Computed values

Crystal & Symmetry & Case & Method & Result \\
\hline
anti-bixbyite Mg$_3$N$_2$ & - & H interstitial (H$_{\mathrm{i}}$) & the study of a defect (r2SCAN, against HSE06's band edges) & defect formation energy (DFE) with E$_F$ at the center of the band gap, under defect-favoring growth conditions 0.40 eV \\
Li$_2$Cu$_2$SiTe$_3$Se & Cm, #8 & H interstitial (H$_{\mathrm{i}}$) & the study of a defect (r2SCAN, against HSE06's band edges) & defect formation energy (DFE) with E$_F$ at the center of the band gap, under defect-favoring growth conditions 1.29 eV \\
Al$_2$SeO$_6$ & P4$_2$/mnm, #136 & F interstitial (F$_{\mathrm{i}}$) & the study of a defect (r2SCAN, against HSE06's band edges) & defect formation energy (DFE) with E$_F$ at the center of the band gap, under defect-favoring growth conditions 4.85 eV; formation energy of interstitial F at mid-gap, referenced to elemental F 2.33 eV \\
Sm$_2$Zr$_2$O$_5$S$_2$ & I4/mmm, #139 & substitutional N impurity at the O site (NO) & the study of a defect (r2SCAN, against HSE06's band edges) & defect formation energy (DFE) with E$_F$ at the center of the band gap, under defect-favoring growth conditions 0.83 eV \\
Al5As3S3 & Pc & Ge on As's site & the study of a defect (r2SCAN+rVV10, against HSE06's band edges) & defect formation energy (DFE) with E$_F$ at the center of the band gap, under defect-favoring growth conditions 0.88 eV \\
Ca$_3$CdO$_4$ & Pm$\bar{3}$m, #221 & substitutional Na impurity at the Ca site (NaCa) & the study of a defect (r2SCAN, against HSE06's band edges) & defect formation energy (DFE) with E$_F$ at the center of the band gap, under defect-favoring growth conditions -0.19 eV \\
MgZnSiO$_4$ & P4$_1$22, #91 & Au interstitial (Au$_{\mathrm{i}}$) & the study of a defect (r2SCAN, against HSE06's band edges) & defect formation energy (DFE) with E$_F$ at the center of the band gap, under defect-favoring growth conditions 5.80 eV; formation energy of interstitial Au at mid-gap, referenced to elemental Au 5.80 eV \\
Sr$_2$PI & R$\bar{3}$m, #166 & substitutional Rb impurity at the Sr site (RbSr) & the study of a defect (r2SCAN, against HSE06's band edges, with one trapped carrier's self-interaction removed) & defect formation energy (DFE) with E$_F$ at the center of the band gap, under defect-favoring growth conditions 1.40 eV \\